* KSc(SO4)2 (C2/m): r2SCAN density 2.58 g/cc, signed distance to the hull of all other phases (positive above) -22 meV/atom, cohesive energy per atom 5.00 eV atom⁻¹ [experimental value: density = 2.58 g/cm³ (monoclinic, KFe(SO4)2 type, X-ray density)]